Simulation summary

Calculations on interstitial H in cubic Y2O3 (space group Ia-3) (charge 0, spin 1/2, about C3 symmetry, nucleus: Y with 6 O at 2.25 to 2.32 Å, 4.14 Å from the atom with the most spin, mean of 3 alike) with HSE06 (remark: this charge is never the stable one; the isotropic part lacks core polarization) yield a smallest-magnitude principal value of the ⁸⁹Y hyperfine tensor of -0.02 MHz, an intermediate-magnitude principal value of the ⁸⁹Y hyperfine tensor of 0.02 MHz and a largest-magnitude principal value of the ⁸⁹Y hyperfine tensor of -0.53 MHz.